Computed values

* NH2/NH-terminated β-Si3N4(0001) (6.0 NH2/nm², 6.0 NH/nm²), etch step (*N)2ZrF2 + H2O(g) → (*N)ZrF2(OH) + *NH (H2O breaking the Zr-N back bond; once the site has reacted with 1 HF; Zr in place of the reacting Si atom; the site also has a dative bond to *NH; the site also has a dative bond to *NH2), cell area 1.50 nm²: r2SCAN+rVV10 (remark: charges from the smooth valence density) total Bader charge Q of the gas-derived atoms in the adsorbed-product structure -0.19 e
* α-cristobalite SiO2(101) at a single-silanol coverage of 4.9 groups/nm², etch step (*O)3SiF + CHF3(g) → (*O)2SiF2 + *OCHF2 (CHF3 breaking the Si-O back bond), cell area 1.63 nm²: r2SCAN+rVV10 (remark: charges from the smooth valence density) q_Bader(TS) summed over the atoms from the gas -0.07 e, total Bader charge Q of the gas-derived atoms in the adsorbed-product structure -0.26 e